With RS-DDH, we obtain for a scandium dopant on a titanium site in half-Heusler RhSbTi (F-43m, #216) (1 out of 8) (remark: doubtful) a net spin magnetisation per cell of 0.249 μB and a maximum atom-resolved spin moment of 0.029 μB.